First-principles data

low-density amorphous InGaZnO4 (5.53 g/cm³), O atom (neighbours In at 2.08 Å (which has 4 O), In at 2.18 Å (5 O), In at 2.28 Å (6 O), In at 2.33 Å (5 O); 2.65 Å from the defect) at an O vacancy (charge +2; the missing O was bonded to 3 In and 1 Ga; nearest metals In at 1.7 Å, Ga at 2.5 Å, In at 2.5 Å, In at 2.6 Å and Zn at 3.0 Å)
functional: LAK ΔSCF on r2SCAN geometries
remark: not checked against measurements; a learned potential made the glass; includes a lasting rearrangement of the glass; without the cell's charged background, about 0.2 eV higher per unit of positive charge
O 1s core-level shift (CLS) from the mean O binding energy in the pristine film: -0.09 eV